DFT results

r2SCAN gives As incorporated on the S sublattice (As<sub>S</sub>) in Cu<sub>3</sub>CsS<sub>2</sub> (P-3m1) (on 1 of 12 sublattice sites) a substitution energy E<sub>sub</sub> of 2.29 eV. PBEsol gives Sn substituting for Zn in Fe2ZnAl (I4/mmm) (1 in 9) a substitution energy E<sub>sub</sub> of 0.94 eV. r2SCAN+SOC gives Au incorporated on the Ag sublattice (Au<sub>Ag</sub>) in InAgNi<sub>4</sub> (F-43m) (on 1 of 4 sublattice sites) (remark: not the ground state; doubtful) a substitution energy E<sub>sub</sub> of -0.23 eV. HSE06 predicts that vanadium incorporated on the Nb sublattice in niobium diboride (P-3m1) (on 1 of 18 sublattice sites) has a substitution energy E<sub>sub</sub> of 0.36 eV. PBEsol predicts that Sb incorporated on the Se sublattice (Sb<sub>Se</sub>) (next to 4 Zn) in Zn<sub>3</sub>HgSe<sub>2</sub>Te<sub>2</sub> (P3m1) (on 1 of 8 sublattice sites) has a substitution energy E<sub>sub</sub> of 1.70 eV. r2SCAN gives Hg incorporated on the Ga sublattice (Hg<sub>Ga</sub>) (9-fold site) in Ga<sub>4</sub>Pt<sub>6</sub>La (P-6m2) (on 1 of 12 sublattice sites) a substitution energy E<sub>sub</sub> of 2.44 eV. r2SCAN+SOC gives Ti incorporated on the Ta sublattice (Ti<sub>Ta</sub>) in MoTaZr<sub>2</sub>C<sub>4</sub> (P1) (on 1 of 4 sublattice sites) (remark: doubtful: it includes the strain energy of another functional's geometry) a substitution energy E<sub>sub</sub> of -0.54 eV. AM05 predicts that Ni substituting for Pd in Y2PdAs2 (P63mc) (1 in 8) (remark: doubtful: it includes the strain energy of another functional's geometry) has a substitution energy E<sub>sub</sub> of 0.27 eV. r2SCAN+rVV10 gives Al incorporated on the Cu sublattice (Al<sub>Cu</sub>) (next to 4 Cu and 8 Rh) in Cu<sub>5</sub>Rh<sub>4</sub> (I4/mmm) (on 1 of 15 sublattice sites) a substitution energy E<sub>sub</sub> of -1.79 eV. OFR2 predicts that Re incorporated on the W sublattice (Re<sub>W</sub>) in RuWHfC (P-6m2) (on 1 of 8 sublattice sites) (remark: doubtful: it includes the strain energy of another functional's geometry) has a substitution energy E<sub>sub</sub> of 0.50 eV. r2SCAN+D3(BJ) predicts that Sb incorporated on the Te sublattice (Sb<sub>Te</sub>) in HfSTe (P-3m1) (on 1 of 8 sublattice sites) (remark: doubtful) has a substitution energy E<sub>sub</sub> of 1.48 eV. PBEsol gives Ge incorporated on the Sb sublattice (Ge<sub>Sb</sub>) (site 2 of 5) in Al<sub>4</sub>Ga<sub>2</sub>AsSb<sub>5</sub> (C2) (on 1 of 15 sublattice sites) a substitution energy E<sub>sub</sub> of 0.74 eV. PBEsol predicts that Co incorporated on the Pd sublattice (Co<sub>Pd</sub>) (site 1 of 4) in Al<sub>2</sub>Pd<sub>9</sub>V (P4/mmm) (on 1 of 36 sublattice sites) has a substitution energy E<sub>sub</sub> of 0.47 eV. PET-MAD-S 1.6 (machine-learned potential) predicts that N incorporated on the C sublattice (N<sub>C</sub>) (next to 4 Si) in GeSi<sub>2</sub>C<sub>2</sub>Sn (Pmm2) (on 1 of 8 sublattice sites) has a substitution energy E<sub>sub</sub> of -0.42 eV. PET-OMat-S (machine-learned potential) predicts that Nb substituting for Sc in thortveitite (Sc2Si2O7) (C2/m) (1 in 6) has a substitution energy E<sub>sub</sub> of 4.86 eV. SevenNet-l3i5 (machine-learned potential) gives Ta incorporated on the Ti sublattice (Ta<sub>Ti</sub>) in titanium disilicide (P3<sub>2</sub>12) (on 1 of 9 sublattice sites) a substitution energy E<sub>sub</sub> of 0.30 eV. LDA predicts that Bi substituting for Sc (next to 3 Se) in Sc7Co2Se2 (Imm2) (1 in 21) (remark: doubtful: it includes the strain energy of another functional's geometry) has a substitution energy E<sub>sub</sub> of 0.85 eV. PET-OMat-S+D3(BJ) (machine-learned potential) gives Mn incorporated on the Cu sublattice (Mn<sub>Cu</sub>) in HfInCuSe<sub>4</sub> (Imma) (on 1 of 4 sublattice sites) a substitution energy E<sub>sub</sub> of -0.31 eV. HSE06 predicts that P incorporated on the S sublattice (P<sub>S</sub>) (next to 1 Ca and 3 Mo) in Chevrel phase Mo<sub>6</sub>CaS<sub>8</sub> (on 1 of 16 sublattice sites) has a substitution energy E<sub>sub</sub> of 1.85 eV. PBEsol gives In incorporated on the Tl sublattice (In<sub>Tl</sub>) in TlNaRb<sub>2</sub>F<sub>6</sub> (Fm-3m) (on 1 of 4 sublattice sites) a substitution energy E<sub>sub</sub> of -2.96 eV. GAM gives La incorporated on the Y sublattice (La<sub>Y</sub>) in Al<sub>2</sub>Ni<sub>6</sub>Y<sub>3</sub> (Im-3m) (on 1 of 12 sublattice sites) (remark: doubtful: it includes the strain energy of another functional's geometry) a substitution energy E<sub>sub</sub> of 0.43 eV. PBEsol predicts that Zn incorporated on the Mg sublattice (Zn<sub>Mg</sub>) in Pd<sub>2</sub>PtY<sub>3</sub>Mg<sub>3</sub> (P31m) (on 1 of 9 sublattice sites) has a substitution energy E<sub>sub</sub> of -0.11 eV. r2SCAN gives Nb incorporated on the Hf sublattice (Nb<sub>Hf</sub>) (6-fold site) in Hf<sub>4</sub>Ca<sub>4</sub>O<sub>11</sub> (Pm) (on 1 of 8 sublattice sites) (remark: doubtful: two programs disagree under PBEsol) a substitution energy E<sub>sub</sub> of 3.27 eV. r2SCAN gives Ga incorporated on the Ge sublattice (Ga<sub>Ge</sub>) in TiZr<sub>2</sub>GeO<sub>8</sub> (I-4) (on 1 of 4 sublattice sites) a substitution energy E<sub>sub</sub> of 1.84 eV. HSE06 predicts that Cd incorporated on the Ga sublattice (Cd<sub>Ga</sub>) (site 5 of 7) in AlGa<sub>7</sub>Sb<sub>8</sub> (Cm) (on 1 of 21 sublattice sites) (remark: doubtful: it includes the strain energy of another functional's geometry) has a substitution energy E<sub>sub</sub> of 0.90 eV. PBEsol predicts that Ga incorporated on the Tl sublattice (Ga<sub>Tl</sub>) (10-fold site) in Tl<sub>3</sub>Sr<sub>5</sub> (Fmmm) (on 1 of 12 sublattice sites) has a substitution energy E<sub>sub</sub> of 0.42 eV. PBEsol gives S substituting for Br (next to 2 Th) in a sheet of SrThBr6 (1 in 24) a substitution energy E<sub>sub</sub> of 2.00 eV. r2SCAN+rVV10 predicts that Cd incorporated on the Al sublattice (Cd<sub>Al</sub>) in Al<sub>2</sub>In<sub>2</sub>ScN<sub>5</sub> (Imm2) (on 1 of 10 sublattice sites) has a substitution energy E<sub>sub</sub> of 5.36 eV. HSE06 predicts that Zr incorporated on the Mo sublattice (Zr<sub>Mo</sub>) in ε-molybdenum trioxide (on 1 of 8 sublattice sites) (remark: doubtful: it includes the strain energy of another functional's geometry) has a substitution energy E<sub>sub</sub> of 0.27 eV. r2SCAN predicts that Ge incorporated on the Mg sublattice (Ge<sub>Mg</sub>) in magnesium aluminate (Cmcm) (on 1 of 6 sublattice sites) has a substitution energy E<sub>sub</sub> of 5.73 eV. r2SCAN gives Hf incorporated on the Zr sublattice (Hf<sub>Zr</sub>) (8-fold site) in Pb<sub>3</sub>Zr<sub>5</sub>Te (P6<sub>3</sub>/mcm) (on 1 of 20 sublattice sites) a substitution energy E<sub>sub</sub> of 0.48 eV. SevenNet-l3i5 (machine-learned potential) predicts that Au incorporated on the Ni sublattice (Au<sub>Ni</sub>) in Al<sub>4</sub>Ni<sub>2</sub>Co (R-3m) (on 1 of 8 sublattice sites) has a substitution energy E<sub>sub</sub> of 0.88 eV.